Crystal; Space group; System; Method; Result; experiment
rhombohedral Ag3S8Ti3; R-3m; point defect Sn(Ti), substituted fraction x = 1/6; DFT-r2SCAN; "lattice constant a 7.241 Å; lattice constant c 18.90 Å; mean distance from the doped site to its 6 nearest neighbours 2.573 Å; change in volume per atom 2.304 %"; -
hexagonal AlIrTh; P-62m; -; DFT-r2SCAN; "lattice constant a 7.181 Å; lattice constant c 4.161 Å; density 12.10 g/cm³; mean distance to the nearest neighbour 2.806 Å; shortest distance between two atoms 2.642 Å"; a = 7.176 Å (Fe2P type, along a)
HfPt3Se8; -; point defect Nb(Pt) (site 2 of 2) in a sheet, substituted fraction x = 1/9; DFT-PBEsol; "lattice constant a 3.681 Å; lattice constant b 12.38 Å; height between the outermost atoms 3.237 Å; mean distance from the doped site to its 6 nearest neighbours 2.605 Å; change in area per atom -0.842 %"; -
orthorhombic AuCsS; Cmcm; point defect As(S), substituted fraction x = 1/8; DFT-HSE06; "lattice constant a 7.132 Å; lattice constant b 8.636 Å; lattice constant c 6.997 Å; mean distance from the doped site to its 2 nearest neighbours 2.411 Å; change in volume per atom 1.403 %"; -